HSE06 on r2SCAN geometries predicts that an In atom (bonded to 6 O at 2.09 to 2.49 Å) in amorphous mixed oxide of indium, gallium and zinc in the atomic proportions 2:3:1 (quenched sample no. 7, free of defects) (remark: such values missed their lab check, which had only other elements; a learned potential made the glass) has a ¹¹⁵In C_Q of 254 MHz.
DFT-r2SCAN predicts that an In atom (bonded to 5 O; to 6 O without the defect; 3.95 Å from the defect) at interstitial H (charge +1; as a hydroxyl; nearest metals Ga at 2.2 Å, Ga at 2.4 Å, Ga at 2.7 Å, Ga at 2.7 Å and Ga at 2.8 Å) in amorphous In-Ga-O with In:Ga = 1:2 (remark: such values missed their lab check, which had only other elements; a learned potential made the glass; includes a lasting rearrangement of the glass) has a ¹¹⁵In C_Q of 282 MHz and an EFG asymmetry parameter η of 0.29.
DFT-r2SCAN gives an In atom (bonded to 5 O at 2.10 to 2.24 Å) in amorphous In-Ga oxide (In:Ga = 2:1) (defect-free, quenched sample 8) (remark: such values missed their lab check, which had only other elements; a learned potential made the glass) a ¹¹⁵In C_Q of 272 MHz and an EFG asymmetry parameter η of 0.11.
HSE06 on r2SCAN geometries predicts that an In atom (bonded to 5 O at 2.04 to 2.16 Å) in In$_{2}$O$_{3}$ in the amorphous state (quenched sample no. 5, free of defects) (remark: such values missed their lab check, which had only other elements; a learned potential made the glass) has a ¹¹⁵In C_Q of 105 MHz.
HSE06 on r2SCAN geometries gives an In atom (bonded to 5 O at 2.07 to 2.25 Å) (the lower in coupling of 2 such) in amorphous In-Ga oxide (In:Ga = 1:1) (defect-free, quenched sample 8) (remark: such values missed their lab check, which had only other elements; a learned potential made the glass; the sign means little, as η is near 1) a ¹¹⁵In C_Q of 275 MHz.
DFT-r2SCAN predicts that an In atom (bonded to 6 O; 2.97 Å from the defect) at interstitial H (charge -1; as H on metal; nearest metals In at 1.9 Å, In at 2.0 Å, Zn at 2.5 Å, Zn at 2.8 Å and In at 3.0 Å) in amorphous In-Zn oxide (In:Zn = 2:1) (remark: such values missed their lab check, which had only other elements; a learned potential made the glass; usually not the lowest form at this charge) has a ¹¹⁵In C_Q of 202 MHz and an EFG asymmetry parameter η of 0.79.
LAK on r2SCAN geometries gives an In atom (bonded to 6 O; 3.95 Å from the defect) at an O vacancy holding one H (charge -1; as H on metal; the missing O was bonded to 1 In, 1 Ga and 1 Zn; nearest metals Ga at 1.6 Å, In at 1.9 Å, Zn at 1.9 Å, Ga at 3.2 Å and In at 3.5 Å) in amorphous InGaZnO4 (cooled at 3 K/ps) (remark: such values missed their lab check, which had only other elements; a learned potential made the glass; metals trap two of the electrons, and in HSE06 such forms are almost never as stable as charge +1; includes a lasting rearrangement of the glass; the sign means little, as η is near 1) a ¹¹⁵In C_Q of 109 MHz.
HSE06 on r2SCAN geometries gives an In atom (bonded to 6 O; 3.26 Å from the defect) at an O vacancy holding two H (charge 0; as two H on metals; the missing O was bonded to 4 In; nearest metals In at 2.2 Å, In at 2.3 Å, In at 2.4 Å, In at 2.8 Å and Zn at 3.0 Å) in amorphous mixed oxide of indium, gallium and zinc in the atomic proportions 2:1:3 (remark: such values missed their lab check, which had only other elements; a learned potential made the glass) a ¹¹⁵In C_Q of 296 MHz.
LAK on r2SCAN geometries gives an In atom (bonded to 5 O; 2.83 Å from the defect) at interstitial H (charge -1; as a hydroxyl; nearest metals In at 2.6 Å, In at 2.8 Å, In at 2.8 Å, In at 2.8 Å and In at 2.8 Å) in amorphous In-Zn-O with In:Zn = 5:1 (remark: such values missed their lab check, which had only other elements; a learned potential made the glass; it may ionize in a larger cell; metals trap two of the electrons, and in HSE06 such forms are almost never as stable as charge +1; includes a lasting rearrangement of the glass; the sign means little, as η is near 1) a ¹¹⁵In C_Q of -152 MHz.
HSE06 on r2SCAN geometries predicts that an In atom (bonded to 7 O; to 6 O without the defect; 3.79 Å from the defect) at an O vacancy holding one H (charge -1; as H on metal; the missing O was bonded to 2 In and 2 Ga; nearest metals Ga at 1.8 Å, In at 2.3 Å, In at 2.6 Å, Ga at 3.4 Å and Ga at 3.5 Å) in amorphous In-Ga-O with In:Ga = 3:1 (remark: such values missed their lab check, which had only other elements; a learned potential made the glass; the structure isn't a minimum in HSE06; it may ionize in a larger cell; metals trap two of the electrons, and in HSE06 such forms are almost never as stable as charge +1; includes a lasting rearrangement of the glass) has a ¹¹⁵In C_Q of -317 MHz.
HSE06 on r2SCAN geometries gives an In atom (bonded to 5 O; to 6 O without the defect; 2.49 Å from the defect) at an O vacancy (charge +2; the missing O was bonded to 2 In, 1 Ga and 1 Zn; nearest metals Zn at 2.2 Å, Ga at 2.3 Å, In at 2.5 Å, In at 2.5 Å and Ga at 3.2 Å) in amorphous mixed oxide of indium, gallium and zinc in the atomic proportions 4:1:1 (remark: such values missed their lab check, which had only other elements; a learned potential made the glass; includes a lasting rearrangement of the glass; the sign means little, as η is near 1) a ¹¹⁵In C_Q of 124 MHz.
DFT-r2SCAN predicts that an In atom (bonded to 6 O at 2.12 to 2.30 Å) in amorphous In-Ga-O with In:Ga = 1:5 (quenched sample no. 8, free of defects) (remark: such values missed their lab check, which had only other elements; a learned potential made the glass; the sign means little, as η is near 1) has a ¹¹⁵In C_Q of 191 MHz and an EFG asymmetry parameter η of 0.92.